DFT results

Ni-Cu-Sn compound Ni2CuSn (Amm2)
functional: r2SCAN
reflectance at 589 nm: 53.12 %
n at 589 nm: 2.191
extinction coefficient at 589 nm: 2.917
n at 193 nm: 1.603
extinction coefficient at 193 nm: 2.094

CdIn2SiO6 (R3), R3 order with 38% unlike pairs
functional: TASK
calculated energy gap: 2.50 eV

TiSe2 (R3m), at 0.5 GPa
functional: LDA
N(E) within ~0.2 eV of EF: 0.650 states/eV per atom
Fermi-surface average of vF: 1.853 10⁵ m/s

In3GaAl2Sb6 (Pmm2)
functional: r2SCAN
a: 4.493 Å
length of lattice vector b: 13.48 Å
length of lattice vector c: 6.365 Å
density: 5.162 g/cm^3
mean nearest-neighbour distance: 2.721 Å

V2Ni5Pd5 (Pmmm), on the lattice of Nb2Ni5Pd5
functional: r2SCAN
remark: doubtful
magnetic moment per atom: 0.05 Bohr magnetons per atom

La-Pd-Sn compound LaPdSn2 (P4/nmm)
functional: optPBE-vdW
remark: doubtful: it includes the strain energy of another functional's geometry
formation energy per atom: -0.65 eV/atom

cobalt carbide Co2C (P-31m), on the lattice of Co2N
functional: MS0
N(E) within ~0.2 eV of EF: 0.894 states/eV per atom

C5H10N2O7P2 (P-1), at 4 GPa
functional: r²SCAN+D4
hole eff. mass (directional harmonic avg.): 3.033 m_0

AgNCO (Cmcm)
functional: r²SCAN+rVV10
bulk modulus K: 28 GPa

vanadium molybdenum platinum telluride VMo2PtTe8 (P2/m)
functional: rev-vdW-DF2
a: 6.368 Å
length of lattice vector b: 3.657 Å
length of lattice vector c: 13.36 Å
density: 7.783 g/cm^3
mean nearest-neighbour distance: 2.728 Å
β angle of the conventional unit cell: 90.14 °

Ga2TeS (P4/mmm)
functional: PBEsol
remark: without LO-TO splitting
ω_max(Γ): 199 cm-1

Co-Ni compound CoNi7 (P-6m2)
functional: HSE06
N(E) within ~0.2 eV of EF: 0.471 states/eV per atom
electron spin polarization in an energy window around EF: -60.85 %
largest atomic spin magnetic moment: 2.087 μB